Computed values

compound; case; functional; remark; change in diffusion activation energy from bulk to boundary (direction of lowest activation energy) [eV]; Qgb − Qv + E_seg (minimum over directions, E_seg < 0 for segregation) [eV]
Hf migration along the N-terminated Cu(111)/TiN(111) coincidence interface; coincidence-site match of 4:3 surface cells, θ = 30°, TiN strain -2.4%, -2.4%; RPBE; "the same calculation in r2SCAN missed its lab check; an idealized interface; may depend on the cell's width"; 2.12; -0.86